Computed values

r2SCAN+rVV10 run on regular gallium–oxygen bond near the interface of Al2O3 on GaN(0001), 0.1 Å into the amorphous Al2O3 from interface 1, the Ga face, (0001), of GaN against Al2O3, total charge 0, reaction: among the atoms of Ga-O + HF, a step that breaks Ga-O, Al-F, O-H and Al-F and forms Ga-F, O-H, O-Al and O-Al (remark: one path at one site in one model; a more direct path may be much lower; not checked against measurements) finished: E_TS − E(site⁰) − E(HF, gas) = 0.72 eV